DFT results

| crystal | functional | ΔH$_{rxn}$(298 K) [eV] |
|---|---|---|
| reaction 6 AlH3(N(CH3)3)(g) + 4 Ti(CH3)Cl3(g) → TiAl2(s) + 3 TiCl4(g) + 4 AlH2(CH3)(g) + 6 N(CH3)3(g) + 5 H2(g) | CCSD(T) with measured sublimation enthalpies and rev-vdW-DF2's formation energy of the solid | 2.96 |